Formula & Symmetry & Method & Energy of mixing from Mg3ZnSe3Te and Mg3ZnS3Te in the Pmm2 structure [meV/atom] \\
\hline
orthorhombic ordered Mg$_{0.75}$Zn$_{0.25}$Se$_{0.25}$S$_{0.5}$Te$_{0.25}$ & Pmm2 & HSE06 hybrid DFT & 9.751 \\